Simulation summary

With r2SCAN+SOC, we obtain for AuSn2SeS3 in R-3m a r²SCAN bandgap including SOC of 0.10 eV.

Calculations on RbBiSeS in #160 with r2SCAN+SOC yield a r²SCAN bandgap including SOC of 1.06 eV.

Calculations on BaSrGeO<sub>4</sub> in #11 with r2SCAN+SOC yield a r²SCAN bandgap including SOC of 4.52 eV.

With r2SCAN+SOC, we obtain for Ca<sub>2</sub>La<sub>2</sub>MgTi<sub>3</sub>O<sub>12</sub> in #14 a r²SCAN bandgap including SOC of 2.39 eV.

With r2SCAN+SOC, we obtain for InSe in #58 a r²SCAN bandgap including SOC of 0.90 eV. In experiments on InSe (phase not stated), the band gap is 1.19 eV (single crystal, 293 K).

Calculations on RbKSiTe2S in C2/m with r2SCAN+SOC yield a r²SCAN bandgap including SOC of 1.96 eV.

With r2SCAN+SOC, we obtain for BaCaSiS<sub>4</sub> in #11 a r²SCAN bandgap including SOC of 3.03 eV.

With r2SCAN+SOC, we obtain for Ag<sub>2</sub>Zn<sub>2</sub>Mo<sub>3</sub>O<sub>12</sub> in #1 a r²SCAN bandgap including SOC of 2.45 eV.